Simulation summary

crystal & space group & system & functional & remark & result & observed \\
\hline
BiAs$_3$S$_6$ & P2$_1$/m, no. 11 & sheet, 2L & LDA & - & ionization potential 5.15 eV & - \\
LaRhGa & P4/nmm & - & HSE06 & - & average DOS within approximately ±0.4 eV of the Fermi level 0.569 states/eV per atom & - \\
intermetallic V$_3$Mo$_4$ & R$\bar{3}$, no. 148 & hafnium substitutional on molybdenum ($\mathrm{Hf_{Mo}}$) (next to 2 Mo and 6 V), site fraction 1/16 & r²SCAN & - & substitution energy 0.78 eV & - \\
Nb$_2$Mo$_3$Se$_{10}$ (niobium molybdenum selenide) & - & tantalum substitutional on niobium ($\mathrm{Ta_{Nb}}$) (site 2 of 2) in a sheet, site fraction 1/4 & HISS & - & average DOS within approximately ±0.4 eV of the Fermi level 0.112 states/eV per atom & - \\
intermetallic Sr$_8$RhAu$_2$ & C2/m, no. 12 & - & rev-vdW-DF2 & - & average DOS within approximately ±0.4 eV of the Fermi level 0.711 states/eV per atom & - \\
B$_2$NP & Pmc2$_1$, no. 26 & - & WC & - & conduction-band effective mass 0.37 mₑ & - \\
(010) Cd$_3$S$_2$Se surface & Fdd2, no. 43 & film thickness 6.3 Å & HSE06 & - & calculated bandgap energy 2.61 eV & - \\
intermetallic V$_4$Rh$_4$Co & I4/mmm, no. 139 & - & r²SCAN & - & heat of formation -0.29 eV/atom & - \\
Cs$_2$HfF$_4$Cl$_2$ & C2/m, no. 12 & tellurium substitutional on chlorine ($\mathrm{Te_{Cl}}$), site fraction 1/8 & TASK & - & total magnetic moment per cell 1 Bohr magnetons; highest spin magnetic moment among all atomic sites 0.506 Bohr magnetons & - \\
HfZr$_2$Se$_2$Te$_4$ & P1, no. 1 & - & LDA & - & average DOS within approximately ±0.4 eV of the Fermi level 0.278 states/eV per atom & - \\
intermetallic Cu$_2$CdSnBi$_2$ & P$\bar{4}$m2, no. 115 & - & PBEsol & - & mass density 9.393 g/cm^3; average nearest-neighbor distance 2.809 Å; average distance from Sn to its 4 nearest neighbors 2.798 Å; average distance from Cd to its 4 nearest neighbors 2.830 Å & - \\
Ca$_2$NiN$_2$ (calcium nickel nitride) & I4/mmm, no. 139 & arsenic substitutional on nitrogen ($\mathrm{As_{N}}$), site fraction 1/12 & WC & - & total magnetic moment per cell 0.004 Bohr magnetons; highest spin magnetic moment among all atomic sites 0.979 Bohr magnetons & - \\
TaNb$_2$N$_3$ (tantalum niobium nitride) & Imm2, no. 44 & neutral tantalum vacancy ($\mathrm{V_{Ta}}$), 24-atom host supercell, chemical potentials taken from the elemental phases & SevenNet-l3i5 (machine-learned potential) & - & defect formation enthalpy ΔH$_f$ 3.35 eV & - \\
Fe$_2$Co$_3$Ge (iron cobalt germanide) & P$\bar{3}$m1, no. 164 & (10$\bar{1}$0) slab, film thickness 13.8 Å & HSE06 & - & average DOS within approximately ±0.2 eV of the Fermi level 0.161 states/eV per atom; spin polarization P close to the Fermi level 37.59 %; highest spin magnetic moment among all atomic sites 3.311 Bohr magnetons & - \\
GaSe (gallium selenide) & Amm2, no. 38 & - & HSE06+D3(BJ) & - & calculated bandgap energy 1.86 eV & GaSe (2H): band gap 2.1 eV (indirect) \\
Au2Ag3Cu2 & Cmmm & (110) surface, 12.0 Å film & SOGGA & doubtful: it includes the strain energy of another functional's geometry & surface energy γ 1.39 J m-2 & - \\
Zn$_6$S$_5$Te & R3, no. 146 & - & r²SCAN & - & lattice constant a 6.738 Å; c-axis lattice parameter 19.16 Å & - \\
Li$_2$S (lithium sulfide) & Pnma, no. 62 & (010) slab, film thickness 3.8 Å & PBEsol & - & ionization potential 4.29 eV & - \\
TlF$_3$ (thallium fluoride) & Pnma, no. 62 & (010) slab, film thickness 10.6 Å & HSE06 & - & EA 7.47 eV & - \\
Sc$_5$CNCl$_7$ & Cm, no. 8 & pair arrangement: intermediate & MS-B86bl & doubtful: it includes the strain energy of another functional's geometry & binding energy E$_b$ of the defect pair (negative for attraction) -0.102 eV & - \\
SnPtS2Se2 & - & neutral S-on-Se antisite (next to 1 Pt and 2 Sn) in a sheet, 36-atom cell & r²SCAN & doubtful & EA 4.63 eV & - \\
(11$\bar{2}$0) intermetallic AuCu$_2$Sn$_3$ surface & R$\bar{3}$, no. 148 & film thickness 3.6 Å & r²SCAN & - & average nearest-neighbor distance 2.593 Å; slab thickness between the outermost nuclei 2.302 Å; separation of the closest pair of atoms 2.547 Å & - \\
AlB$_2$N$_3$ & - & oxygen substitutional on nitrogen ($\mathrm{O_{N}}$) in a sheet, O doping level: 8.33% & r²SCAN & - & EA 2.01 eV & - \\
intermetallic Co$_2$PtAl$_3$ & - & (110) film, approximately 8 Å thick, indexed in the ordered unit cell, with Ga on the outermost Al sites & PBEsol & - & workfunction 4.99 eV & - \\